pyrochlore scandium disilicate [Fd-3m, #227], Al(Si), optimal growth conditions for forming the defect / r²SCAN with HSE06 band edges (remark: further charges may be stable) / charge-state +1 formation energy (E_F at the VB maximum): 1.94 eV / charge-state 0 formation energy (E_F at the VB maximum): 1.62 eV / charge-state -1 formation energy (E_F at the VB maximum): 2.43 eV